Computed values

crystal, symmetry, method, result
cubic CuGaNb6, #200, r2SCAN, "plasma energy 4.03 eV; vF,rms 2.82 ×10⁵ m/s; resistivity–mean free path product (ρλ) 9.62 ×10⁻¹⁶ Ω m²"
Sc2Sb, P4/nmm, r2SCAN, mean Sc Bader volume 15.2 Å^3; mean Sb Bader volume 39.3 Å^3